crystal, space group, system, theory, result
tetragonal SrAu2Si2, #139, "(001) slab, half a layer of Au termination above Si", r2SCAN, change in distance of the outermost Au atoms from the slab midplane on relaxation -0.45 Å
orthorhombic chromous chloride, #58, "(010) slab, Cl termination above Cr, from the bulk band edges", HSE06, ionisation energy 7.03 eV
orthorhombic LaAuGa, #44, "(001) slab, 2 Ga termination above 2 Au", r2SCAN, E_vac − E_F 4.35 eV
rhombohedral CaAuAl4Ge2, #166, "(10-11) slab, half a layer of Ca termination above Al", r2SCAN, isotropic part of the surface stress tensor (positive for tension) 0.5 N/m